| formula | space group | theory | remark | energy relative to wurtzite [meV atom⁻¹] |
|---|---|---|---|---|
| NW | Fm-3m | SCAN | doubtful: it includes the strain energy of another functional's geometry | 476.2 |
| AlN | P63/mmc | DFT-PBEsol | doubtful: it includes the strain energy of another functional's geometry | 267.9 |
| GaP | - | DFT-PBEsol | - | -8.13 |
| GaN | P63/mmc | PET-OMat-S (machine-learned potential) | - | 605.5 |
| MgO | P63/mmc | PET-OMat-S (machine-learned potential) | doubtful: it relaxed to a cell whose proportions differ from the given one's by over 8% | 397.2 |
| hawleyite (CdS) | - | DFT (LDA) | - | 1.02 |